{"formula": "MoSi2", "sg": "I4/mmm", "case": "freestanding (110) thin film (t = 2.94 nm), 13 layers of atoms, upper face decorated with ordered nitrogen adatoms at an areal density of 5.6 nm⁻²", "xc": "RPBE on rescaled r²SCAN geometries", "N(EF) per atom of the conductor [states/(eV atom)]": 0.170}
{"formula": "Ir", "sg": "Fm-3m", "case": "decohesion at a (111) layer of iron atoms substituting for iridium, iron sheet concentration 3.91/nm², equivalent to 1 in every 4 primitive planar cells, neutral supercell, split at an interlayer distance of 2.22 Å", "xc": "RPBE on rescaled r²SCAN geometries", "remark": "the same calculation in r2SCAN missed its lab check", "change in relaxed ideal work of fracture per Fe atom (energy at the new surface minus that in the bulk, negative if embrittling) [eV]": 0.10, "relative change in relaxed work of separation with respect to the pure crystal [%]": 1.5}
{"formula": "splitting of the silicon model compound SiHF2-SiH3 at the Si-Si bond by the NH2O⁻ anion in water", "case": "with 3 extra explicit water molecules and 1 M etchant, via an associative route", "xc": "r²SCAN-D4/SMD//B3LYP-D4", "remark": "this method missed its lab check", "ΔG of the first intermediate (adduct) vs. separated reactants at 25 °C [kJ mol⁻¹]": -60.1, "second-intermediate free energy referenced to the free reactants (adduct, 25 °C) [kJ mol⁻¹]": -13.5, "Gibbs energy ΔG at 25 °C of the third intermediate (an adduct) referenced to infinitely separated reactants [kJ mol⁻¹]": -32.2, "Gibbs energy of the fourth transition state relative to the separated reactants (Si-Si breaks, 25 °C) [kJ/mol]": -21.1, "fourth-intermediate Gibbs energy measured from the separated reactants, with the bond broken and a new group on the center, 25 °C [kJ mol⁻¹]": -54.2, "free energy ΔG at 25 °C of transition state 5 (transfer of hydrogen) relative to the free reactants [kJ mol⁻¹]": -58.9}
{"formula": "one Br atom on free-standing monolayer h-BN with a four-atom hole (one N and its three neighbours)", "case": "at its deepest site", "xc": "r²SCAN+rVV10", "remark": "bonds of the sheet break open", "distance to the membrane center plane [Å]": 0.01, "Bader net charge Q_Br [e]": 0.84, "on-site magnetic moment of Br within the PAW radius [μB]": 0.01, "shortest distance between the guest Br and the N atoms of the sheet [Å]": 1.85, "largest shift in position of a sheet atom [Å]": 0.60, "total magnetic moment [μB]": 1}